Crystal	System	Theory	Remark	Mean Mo–N bond distance across the interface between added atoms and substrate [Å]	Mean Mo–Si bond distance across the interface between added atoms and substrate [Å]
bcc molybdenum (100) surface beneath a thin Si3N4 film quenched from the melt	layer of 48 atoms per nm², mean of 2 samples, 159 Å² surface cell	r²SCAN	a learned potential made the layer; the bare face reconstructs in this cell	2.21	2.72